{"formula": "wurtzite InP (10-10)", "case": "14.6 Å thick layer", "experiment": "InP (F-43m): electron affinity = 4.37 eV (approximate value)", "xc": "PBE", "electron affinity [eV]": 4.29}
{"formula": "trigonal B8 Mo1 W3", "sg": "P3m1, trigonal", "case": "Zr atom occupying a W lattice site (site 2 of 3), 16.7% Zr doping", "xc": "PBEsol", "remark": "doubtful: the average over energy may be far from the value at the Fermi level itself, and can even change the other way", "density of states within about 0.4 eV of the Fermi level [states/eV per atom]": 0.263}
{"formula": "Mo2 S5 Se1 W1", "case": "two-dimensional (2D) nanosheet", "xc": "HSE06", "remark": "doubtful", "ionization potential [eV]": 5.97}
{"formula": "orthorhombic Hf1 O4 Sn1", "sg": "Pmn2₁, orthorhombic", "xc": "PBEsol", "volume [Å³/atom]": 12.3}